DFT results

Task: estimate the DFT (PBEsol) result for Ga3PAsSb [P3m1] (+0.75% biaxial strain in the (0001) plane).
Answer: calculated energy gap 0.00 eV

Task: estimate the PET-OMAD-S (machine-learned potential) result for AgCuAl4 [P4/mmm].
Answer: cell volume per atom 17.3 Å³/atom

Task: estimate the DFT-LDA result for PbF₂ (lead fluoride) [Fm-3m, cubic].
Answer: frequency of the lowest Γ-point optical mode (negative values denote imaginary frequencies) 130.1 1/cm, mean clamped-ion dielectric constant 3.462, mean long-wavelength refractive index 1.861 and birefringence Δn (ne − no) 0.000
As measured, it has an electronic permittivity of 2.9 (fluorite, approximate value) and a refractive index of 1.7415 (cubic, single crystal, at 1000 nm).

Task: estimate the PET-OMAD-S (machine-learned potential) result for ordered In₀.₅Ga₀.₂₅Al₀.₂₅P [P3m1, trigonal] (P3m1 order with 30% unlike pairs).
Answer: cell volume per atom 22.8 Å³/atom